DFT results

Compound & System & Theory & Remark & Monolayer 2D elastic constant C11 [N/m] & Monolayer 2D elastic constant C12 [N/m] \\
\hline
antiparallel bilayer of Bi2SeTe2 sliding from AbCaB CbAcB to AbCaB AcBaC stacking & registry given bottom first, anions in caps & DFT-LDA & not checked against measurements & 63.7 & 16.3 \\
parallel bilayer of WSi$_2$N$_4$ sliding from AbBcBbA BcCaCcB to AbBcBbA CaAbAaC stacking & compressive normal stress of 2 GPa across the layers, letters run bottom to top, capital letters denote anions & r2SCAN+rVV10 & not checked against measurements & 601.3 & 168.4 \\
parallel GaS homobilayer undergoing a sliding-induced stacking transition from AbbA BccB to AbbA CaaC & in-plane lattice strained +4% along both axes, site letters run upward, cations lowercase and anions uppercase & r2SCAN+rVV10 & not checked against measurements & 72.1 & 13.5 \\
parallel bilayer of MoSi$_2$N$_4$ sliding from AbBcBbA BcCaCcB to AbBcBbA CaAbAaC stacking & compressive normal stress of 1 GPa across the layers, letters run bottom to top, capital letters denote anions & DFT-LDA & not checked against measurements & 560.1 & 168.8 \\